Simulation summary

r²SCAN+U gives KNi2AlO6 (P63/m) a mass density of 3.58 g/cc and a signed distance to the hull of all other phases (positive above) of -8 meV per atom.
r²SCAN predicts that AlO3Pm (R-3c) has a mass density of 6.98 g/cc and a signed distance to the hull of all other phases (positive above) of -76 meV per atom.
r²SCAN+U gives FeMnO6Ti2 (P1) a mass density of 4.66 g/cc and a signed distance to the hull of all other phases (positive above) of 0 meV per atom.
r²SCAN predicts that MoTaTi (I4mm) has a mass density of 10.75 g/cc, a signed distance to the hull of all other phases (positive above) of 65 meV per atom, an E_coh per atom of 6.16 eV per atom and an electronic DOS g(EF) of 1.36 per eV per atom.
r²SCAN+U+rVV10 predicts that CuO4Sr2 (P-1) has a mass density of 5.06 g/cc and a signed distance to the hull of all other phases (positive above) of 49 meV per atom.
r²SCAN+rVV10 gives Mo6O17 (P-3m1) a mass density of 4.27 g/cc, a signed distance to the hull of all other phases (positive above) of 21 meV per atom, an E_coh per atom of 5.76 eV per atom and an electronic DOS g(EF) of 0.13 per eV per atom.
r²SCAN predicts that AlScTe (P4/nmm) has a mass density of 4.79 g/cc, a signed distance to the hull of all other phases (positive above) of 307 meV per atom, an E_coh per atom of 4.00 eV per atom and an electronic DOS g(EF) of 0.60 per eV per atom.
r²SCAN predicts that Cs4Se14Ta7 (Pm) has a mass density of 7.07 g/cc, a signed distance to the hull of all other phases (positive above) of 13 meV per atom, an E_coh per atom of 4.90 eV per atom and an electronic DOS g(EF) of 0.38 per eV per atom.
r²SCAN+rVV10 predicts that BeAl6As4Se4 (F-43m) has a mass density of 3.86 g/cc, a signed distance to the hull of all other phases (positive above) of 15 meV per atom and an E_coh per atom of 4.07 eV per atom.
PBEsol gives Nb2Sc3Si3 (P6_3/mcm) a mass density of 4.81 g/cc, a signed distance to the hull of all other phases (positive above) of -16 meV per atom and an electronic DOS g(EF) of 0.51 per eV per atom.
r²SCAN predicts that Co3Si4V (R3) has a mass density of 6.18 g/cc, a signed distance to the hull of all other phases (positive above) of 135 meV per atom, an E_coh per atom of 5.05 eV per atom and an electronic DOS g(EF) of 0.17 per eV per atom.
r²SCAN+D4 predicts that hafnium silicon telluride (HfSiTe) (P4/nmm) has a mass density of 8.24 g/cc, a signed distance to the hull of all other phases (positive above) of -18 meV per atom and an electronic DOS g(EF) of 0.21 per eV per atom. Measurements on it find a density of 8.47 g/cm³ (calculated from lattice parameters).